Calculated properties

When the Mg$_{\mathrm{Zr}}$ defect in monoclinic ZrO$_{2}$ (net magnetization 1 μB (q = +1), 0 μB (q = 0)) is calculated with DD-r²SCAN (remark: the same atoms are lower as another defect; the host itself traps this carrier about as well), the (+/0) defect level above the top of the valence band is 1.13 eV and the (+/0) defect level below the bottom of the conduction band is 4.88 eV. When *CH$_{3}$CH$_{2}$CH$_{2}$CH$_{3}$ → *CH$_{3}$CH$_{2}$CH$_{2}$CH$_{2}$ + *H over Ir(100) is calculated with rev-vdW-DF2 (remark: not checked against measurements), the Δ$_{r}$E for separately adsorbed species is -0.38 eV. When B on C's site next to Si on C's site in C (Fd-3m) (charge +1, C3v symmetry) is calculated with r2SCAN, the average B–C bond length over 3 bonds to the defect B is 1.525 Å and the total spin magnetic moment is 0 Bohr magnetons. We ran HSE06 on r²SCAN+rVV10 geometries on polar orthorhombic (Pca21) HfO2 with La on 12.5% of the cation sites and compensating vacancies on 3.12% of the O sites ((001) film at -2% biaxial strain, one quasi-random Hf28La4O62 cell, uniform polarization reversal with oxygen crossing the cation planes, through Pbcm) (remark: not checked against measurements; the polar phase is strongly distorted) and found that its ΔE$_{sw}$ (switching barrier) is 191.9 meV per formula unit. When interstitial Ag in 4H-SiC (P63mc) (4H polytype, charge 0, spin 1/2, about Cs symmetry, nucleus: C with 4 Si at 1.87 to 1.96 Å and 1 Ag at 2.30 Å, 1.96 Å from the atom with the most spin, mean of 2 alike) is calculated with DD-PBE0 on HSE06 geometries (remark: this charge is never the stable one), the isotropic ¹³C hyperfine coupling constant is 25.9 MHz, the ¹³C anisotropic hyperfine parameter b (A∥ = a + 2b) is 3.51 MHz and the Voronoi spin population of the atom is 0.039 electrons. When the reaction OH* + H2O2 → OOH* + H2O (surface group's replacement) on hydroxylated anatase TiO2(001), with 4.7 terminal OH per nm² (1.28 nm² cell) is calculated with transition-state theory on ωB97M-V//r²SCAN+rVV10 (remark: not checked against measurements; a higher saddle may lie on the way; the products lie above the transition state), the log10(k/s⁻¹) from the adsorbed state at 300 °C is 7.8 and the log10(k/s⁻¹) from the adsorbed state at 400 °C is 8.6. When vacancy-assisted Fe migration in VN (P$\bar{6}$m2, #187) (N-site substitutional–vacancy pair, vacancy also on the N site) is calculated with PBEsol on r²SCAN geometries (remark: the same calculation in r2SCAN missed its lab check; an upper bound), the activation energy of diffusion at a fixed vacancy concentration is 1.87 eV. When an O atom (bonded to 3 In; 2.29 Å from the defect) at interstitial H (charge -1; as a hydroxyl; nearest metals Zn at 2.4 Å, In at 2.6 Å, In at 2.7 Å, In at 3.0 Å and In at 3.3 Å) in amorphous In-Ga-Zn oxide (In:Ga:Zn = 4:1:1) is calculated with HSE06 on r²SCAN geometries (remark: such values missed their lab check; a learned potential made the glass; metals trap two of the electrons, and in HSE06 such forms are almost never as stable as charge +1; includes a lasting rearrangement of the glass), the ¹⁷O C_Q is 5.44 MHz. We ran r2SCAN on an In atom (neighbours O at 2.10, 2.19, 2.20, 2.26 and 2.30 Å; H at 1.80 Å; nearest metal Ga at 3.03 Å; 1.8 Å from the defect) at an O vacancy with one H 2.3 Å away (charge -1; as H on metal; the missing O was bonded to 1 In and 3 Ga; the metals nearest to the vacant site are Ga at 1.6 Å, Ga at 1.7 Å, Ga at 2.3 Å, In at 2.7 Å and Ga at 3.3 Å) in a-In-Ga-O (cation ratio In:Ga = 1:2) (remark: not checked against measurements; a learned potential made the glass; metals trap two of the electrons, and in HSE06 such forms are almost never as stable as charge +1; without the cell's charged background, about 0.2 eV higher per unit of positive charge; with the core hole its sign may differ) and found that its In 1s BE shift (initial state only) vs. mean In BE of the defect-free film is -0.25 eV and its initial-state chemical shift of the In 1s XPS binding energy from the same atom's defect-free value is -0.33 eV. We ran r2SCAN on a Ga dangling-bond site backed by three N and substituted with Mg, near the interface of SiO$_{2}$ on the polar orientations of GaN (d = 0.7 Å into GaN, interface 1: Ga-polar GaN(0001)/SiO$_{2}$) (remark: one site in one model; not checked against measurements) and found that its passivation reaction energy (negative if exothermic) exchanging atoms with hcp Mg and α-Ga (Fermi level at mid-gap of GaN) is -1.13 eV. We ran r2SCAN on an O atom (bonded to 4 In; 3.11 Å from the defect) at two interstitial H from a split H2 (charge 0; as one H on metal and a hydroxyl; the metals nearest to either H are In at 1.7 Å, In at 2.7 Å, In at 2.8 Å, In at 2.9 Å and In at 3.2 Å) in glassy In$_{2}$O$_{3}$ (remark: such values missed their lab check; a learned potential made the glass; includes a lasting rearrangement of the glass) and found that its ¹⁷O C_Q is 2.77 MHz and its asymmetry parameter of the nuclear quadrupole interaction is 0.09. When gas-phase ligand exchange between In(C$_{2}$H$_{5}$)$_{2}$(CH$_{3}$) and Zn(C$_{2}$H$_{5}$)$_{2}$ to form In(C$_{2}$H$_{5}$)$_{3}$ and Zn(C$_{2}$H$_{5}$)(CH$_{3}$) is calculated with PBE0-D3(BJ) on a saddle from the learned potential OrbMol-v2 (remark: not checked against measurements; DFT didn't confirm this saddle), the singlet transition-state energy without ZPE relative to the free reactants is -31.0 kJ mol⁻¹. We ran HSE06 on substitutional Cl on the O site in amorphous In-Zn-O (In:Zn = 1:2) (site: O, original bond lengths: O–Zn 1.96 and 2.03 Å, O–In 2.06 and 2.46 Å) (remark: a learned potential made the glass; not checked against measurements; one site in one model; one of its charges may have a lower form; the ion has left its site, so it's more like an interstitial near a neutral vacancy; includes a lasting rearrangement of the glass) and found that its (+/-) defect level below the bottom of the conduction band is -0.57 eV. When Ru on Zn's site in wurtzite ZnO (P63mc) (net spin 0 μB at charge +2 and 1 μB at charge +1, in a metastable form at charge +1) is calculated with HISS + one-dimensional multiphonon theory with HSE06 coupling (remark: a lower electronic state was found; such values missed their lab check badly, and real capture can be far faster), the σ$_{p}$(T = 300 K) for direct multiphonon capture of a hole at a defect of charge +1 is 8.2e-20 cm². We ran rev-vdW-DF2 on the SiH$_{2}$Cl$_{2}$* → SiH$_{2}$Cl* + Cl* step on NbSi$_{2}$(10$\bar{1}$2) with Si termination and 9.1 Cl per nm² preadsorbed (supercell area of 1.53 nm²) (remark: this method missed its lab check on clean surfaces' barriers; the layer has a lower arrangement that the search missed; the surface itself rearranges; counts from the reactant's rearranged layer; the top may be too high, as its layer is in a higher form than the reactant's; the search may have missed a lower arrangement of the layer; may include a further rebuilding of the surface; any barrier to entering the layer is left out; only an estimate, as no saddle converged) and found that its E$_{a}$,app (from the gas-phase reactant) is 1.40 eV. When the reaction Si-Si + CH3OH → Si-OCH3 + H-Si of one molecule with one Si-Si bond in hydrogenated amorphous silicon-carbon alloy (a-SiC:H) with 42 at.% H (model composition Si$_{40}$C$_{44}$H$_{60}$) (at one representative 2.38 Å bond, attacked Si coordinated to 3 C and 1 Si, leaving Si coordinated to 3 C and 1 Si at 97°, 109° and 115° to that bond) is calculated with r²SCAN on r²SCAN+rVV10 geometries (remark: not checked against measurements; the glass is a bond-switching model), the reactant complex energy with respect to the isolated molecule and the empty glass is -0.29 eV.